Calculated properties

With HSE06@PBE, we obtain for a neutral Cd-on-Zn antisite in CdZnSnO4 (Imma) (28-atom cell) a theoretical largest Eg near the Fermi energy of 2.114 eV and a theoretical highest occupied to lowest unoccupied eigenvalue gap of 2.114 eV. Calculations on neutral antisite tantalum on the lithium sublattice (TaLi) (site 2 of 3) in Li5 O5 Ta1 (#12) (33-atom cell) with HSE06@PBE yield a theoretical largest Eg near the Fermi energy of 3.511 eV and a theoretical highest occupied to lowest unoccupied eigenvalue gap of 1.469 eV.